DFT results

AgZnSn (I4/mmm); r²SCAN; density of states at the Fermi energy including spin-orbit interaction 0.27 per eV per atom
Hf2PdZn16 intermetallic (#160); r²SCAN; density of states at the Fermi energy including spin-orbit interaction 0.27 per eV per atom
Sc6Cu2Sn intermetallic (#71); r²SCAN; density of states at the Fermi energy including spin-orbit interaction 0.73 per eV per atom
CuMnSnTe3 (P21/m); r2SCAN+rVV10; density of states at the Fermi energy including spin-orbit interaction 0.31 per eV per atom
Tl2PtI5 (Fmmm); r2SCAN+rVV10; density of states at the Fermi energy including spin-orbit interaction 0.07 per eV per atom
strontium iridium gallium boride Sr2Ir2Ga2B (#12); r²SCAN; density of states at the Fermi energy including spin-orbit interaction 0.44 per eV per atom
Pd5AuAl intermetallic (#123); r²SCAN; density of states at the Fermi energy including spin-orbit interaction 0.45 per eV per atom
PdTeI (#131); r2SCAN+rVV10; density of states at the Fermi energy including spin-orbit interaction 0.32 per eV per atom